Computed values

Task: estimate the r2SCAN+rVV10 result for Bi10Se3 in No. 166.
Answer: interband part of Im ε(ω) at a photon energy of 3 eV 17 and interband part of Im ε(ω) at a photon energy of 5 eV 3.9

Q: What does r²SCAN give for CuCaGe3 in No. 107?
A: The volume per atom is 19.0 Å3/atom.

Task: estimate the r2SCAN+U+rVV10 result for AgFe2I6Cl2 in P-3.
Answer: magnitude of the Fe spin magnetic moment with spin-orbit coupling 3.66 Bohr magnetons, magnitude of the Cl spin magnetic moment with spin-orbit coupling 0.17 Bohr magnetons and total spin mag. moment incl. SO coupling 9.03 μB per formula unit

Q: What does r2SCAN+U shifted to the HSE06 gap give for ScNiZnO4 in No. 15?
A: The calculated absorption edge offset above E_g is 0.21 eV, the direct-transition absorption onset at α = 10 × 10⁴ cm⁻¹ is 2.33 eV, the coefficient of direct absorption for 589 nm light is 0.00 per μm and the ideal solar cell efficiency for a 0.5 μm thick absorber with direct absorption only is 16.3 %.

Task: estimate the r²SCAN result for TiCrMgS4 in No. 74.
Answer: worst-axis resistivity scaling figure of merit ρ_0 × λ 309 ×10⁻¹⁶ Ω m² and transport spin polarisation 100 %

Q: What does r2SCAN+rVV10 give for the 119Sn Mössbauer spectrum of SnCl4·3H2O in P21/c?
A: The chemical isomer shift of tin relative to SnO2 or CaSnO3 is 0.49 mm/s, the Mössbauer quadrupole splitting of tin is 0.72 mm/s, the electric field gradient V_zz at Sn is -8.64 ×10²¹ V/m² and the asymmetry parameter of the electric field gradient at Sn is 0.26.

Task: estimate the r²SCAN result for Pd3PuK2H12 in No. 166.
Answer: magnitude of the Pu spin magnetic moment with spin-orbit coupling 4.20 Bohr magnetons and total spin mag. moment incl. SO coupling 5.22 μB per formula unit

Q: What does r2SCAN+rVV10 give for Sr2Rh3CuBi4 in P-4m2?
A: The crystal density is 9.60 g/cm3.

Q: What does r²SCAN give for RuScH in No. 51?
A: The unscreened Drude plasma frequency ħω_p is 3.15 eV, the lowest bare plasma energy over all polarisations is 2.68 eV, the lowest-energy plasmon is 14.88 eV, the solar absorptance of an opaque sample is 49 %, the luminous transmittance T_lum for a 10 nm thin film is 24 % and the width of the hyperbolic frequency range is 0.00 eV.

Q: What does r²SCAN give for InAg2RhSc4 in No. 166?
A: The ΔE_f is -0.54 eV atom⁻¹.

Q: What does r²SCAN give for AlCu2Pt5 in No. 55?
A: The lightness in the CIE L*a*b* color space is 84, the redness (a*) is 1, the CIE 1976 b* coordinate is 4 and the C* is 4.

Task: estimate the r²SCAN result for NbTa2Ti in No. 225.
Answer: unscreened Drude plasma frequency ħω_p 7.11 eV, lowest-energy plasmon 13.60 eV, −ε′/ε″ (633 nm) 0.25, solar absorptance of an opaque sample 35 %, luminous transmittance T_lum for a 10 nm thin film 35 % and average imaginary part of the interband relative permittivity (800–2500 nm) 26